First-principles data

## C11H9NO2 [P-1]
r2SCAN+rVV10 shifted to the HSE06 gap results
calculated absorption onset energy minus bandgap: 0.12 eV
direct absorption edge (α = 10 μm⁻¹): 2.62 eV
direct-transition absorption coefficient α(589 nm): 0.00 per μm
ideal solar cell efficiency for a 0.5 μm thick absorber with direct absorption only: 9.7 %

## C16H13BrO [P-1]
r2SCAN+rVV10 results
n(Br 4p) per atom summed over filled states: 5.0
mean energy of the filled bromine 4p states measured from the valence band edge: -2.37 eV

## MgV2O4 [P1]
r2SCAN+U results
width of the fully spin-polarized energy window below the VBM: 0.10 eV
CBM offset between the two spin channels: 0.02 eV

## Ba2Pt6SiSb [C2/m]
r2SCAN results
principal EFG component V_zz at the Ba site: 4.81 ×10²¹ V/m²
(V_xx − V_yy)/V_zz at the Ba site: 0.78
unsigned quadrupole coupling constant (QCC) of Ba: 27.5 MHz
Ba NQR frequency ν_NQR (highest line): 15.0 MHz
principal EFG component V_zz at the Si site: -3.29 ×10²¹ V/m²
(V_xx − V_yy)/V_zz at the Si site: 0.30

## NaMgHSe [R-3m]
HSE06 results
calculated bandgap energy: 4.04 eV

## YTiGe4 [Amm2]
r2SCAN results
mean imaginary part of the interband dielectric function from 800 to 2500 nm: 38

## Na3Mg2NpO6 [C2/m]
r2SCAN results
d_NN(Mg–O): 2.14 Å
d_NN(Np–O): 2.14 Å
d_NN(Na–O): 2.37 Å

## C14H32Gd2O28 [P-1]
r2SCAN+rVV10 results
G: 17.7 GPa
tensile modulus: 45.3 GPa
Poisson ratio (ν): 0.28
calculated density: 2.46 g/cm3
bulk modulus (K): 32.7 GPa
elastic anisotropy (universal index): 0.66

## RbPb2BiCl8 [P2/m]
r2SCAN+rVV10 results
principal EFG component V_zz at the Bi site: 6.00 ×10²¹ V/m²
(V_xx − V_yy)/V_zz at the Bi site: 0.13
unsigned quadrupole coupling constant (QCC) of Bi: 61.3 MHz
Bi NQR frequency ν_NQR (highest line): 10.2 MHz

## Li4ZnN3H3 [Imm2]
r2SCAN results
electron band mass: 0.39 mₑ

## La4Al6O15 [C2/c]
r2SCAN shifted to the HSE06 gap results
direct absorption edge (α = 1 μm⁻¹): 6.37 eV
calculated absorption onset energy minus bandgap: 0.23 eV
direct absorption edge (α = 10 μm⁻¹): 6.68 eV
direct-transition absorption coefficient α(589 nm): 0.00 per μm
ideal solar cell efficiency for a 0.5 μm thick absorber with direct absorption only: 0.0 %

## VNi9Cu2 [P4/mmm]
r2SCAN results
magnetization: 0.31 T
spin polarization at E_F: -55 %

## LaAu5S4 [P-1]
r2SCAN results
ΔE(VB1–VB2): 0.62 eV

## RbTl2IF2 [P21/m]
r2SCAN+rVV10 results
formation enthalpy: -1.84 eV/atom

## LaCrFeC2 [I-4m2]
r2SCAN results
n(La 5d) per atom summed over filled states: 2.0
n(La 4f) per atom summed over filled states: 0.2
occupied La 4f band center relative to the Fermi level: -1.93 eV
n(Cr 3d) per atom summed over filled states: 5.0
occupied Cr 3d band center relative to the Fermi level: -2.66 eV
n(Fe 3d) per atom summed over filled states: 6.7

## C7H7CaNO6 [C2/c]
r2SCAN+rVV10 results
Bader volume averaged over Ca sites: 12.0 Å3
Bader volume averaged over C sites: 8.4 Å3
Bader volume averaged over O sites: 18.1 Å3
Bader volume averaged over N sites: 15.1 Å3
Bader volume averaged over H sites: 3.3 Å3

## LaSc2Ag [P4mm]
r2SCAN results
net spin moment: 0.36 μB per atom

## CuGa2Se4 [P-42m]
r2SCAN results
unsigned quadrupole coupling constant (QCC) of Ga: 3.09 MHz
Ga NQR frequency ν_NQR (highest line): 1.56 MHz
principal EFG component V_zz at the Se site: -12.9 ×10²¹ V/m²
(V_xx − V_yy)/V_zz at the Se site: 0.81

## Ba4Mg3Zn [P4/mmm]
r2SCAN results
ħω_p: 3.67 eV
Fermi velocity v_F (rms): 5.21 ×10⁵ m/s
ρ_0 × λ: 19.5 ×10⁻¹⁶ Ω m²
minimum plasma frequency: 3.22 eV
plasma frequency along the direction where it is highest: 3.87 eV
ρ × λ (best axis): 17.6 ×10⁻¹⁶ Ω m²

## Mg2RhCu3 [R-3m]
r2SCAN results
unscreened free-carrier plasma energy ħω_p: 5.30 eV
minimum Drude plasma frequency over polarization directions: 4.98 eV
lowest plasmon frequency: 10.76 eV
LSPR quality factor −ε′/ε″ (λ = 633 nm): 0.46
solar energy absorption of an opaque layer: 32 %
light transmittance τ_v of a 10 nm layer: 21 %

## AgXeF9 [I4/m]
r2SCAN+rVV10 shifted to the HSE06 gap results
ordinary index n_o at 589 nm (E ⊥ c): 1.79
refractive index along the c axis at 589 nm: 1.82

## C18H18AuN6NaO2S6 [P-1]
r2SCAN+rVV10 results
elastic stiffness C45: 0.6 GPa
elastic stiffness C46: -0.6 GPa
elastic stiffness C56: -1.5 GPa

## C9H11Cl2NO2 [C2/m]
r2SCAN+rVV10 results
effective hole mass 2° away from the [101] direction: 10 mₑ
m_h* (21° from c): 28 mₑ
hole effective mass along [010]: 42 mₑ

## Fe5Rh2Pt [I4/mmm]
r2SCAN results
nearest-neighbour spacing d(Fe–Fe): 2.57 Å
d_NN(Fe–Pt): 2.57 Å
d_NN(Fe–Rh): 2.58 Å

## Tl3WBr2Cl6 [P-1]
r2SCAN+U+rVV10 results
E_above_hull: 111 meV atom⁻¹
calculated density: 5.40 g/cm3

## Zr2PdN [Cmcm]
r2SCAN results
wavelength of the reflectance dip: 400 nm
R_min at the reflectivity dip: 39 %

## V3O4F2 [P-1]
r2SCAN+U results
ratio of bulk modulus to shear modulus: 2.19
compressional wave velocity: 8.11 km s⁻¹
transverse acoustic velocity: 4.32 km s⁻¹
average speed of sound: 4.83 km s⁻¹
T_D: 655 K
minimal lattice thermal conductivity (k_min): 1.9 W m⁻¹ K⁻¹

## AgGaSe2 [P-4m2]
HSE06 results
calculated bandgap energy: 0.95 eV
observed: AgGaSe2 (chalcopyrite, I-42d): band gap = 1.83 eV (300 K)

## niccolite (NiAs)
r2SCAN results
N_3d(E_F) of Ni in states/(eV·Ni atom): 0.47
N_4s(E_F) of As in states/(eV·As atom): 0.078
N_4p(E_F) of As in states/(eV·As atom): 0.34

## Sc3InS [Pnma]
r2SCAN results
n(S 3p) per atom summed over filled states: 4.7
occupied S 3p band center relative to the Fermi level: -5.52 eV

## Ca2MgAg3Sn4 [P-4m2]
r2SCAN results
worst-axis ρ_0λ: 96.3 ×10⁻¹⁶ Ω m²

## Ti4CN [P2/m]
r2SCAN results
Bader partial charge averaged over Ti sites: 1.00 e
Bader partial charge averaged over C sites: -2.11 e
Bader partial charge averaged over N sites: -1.88 e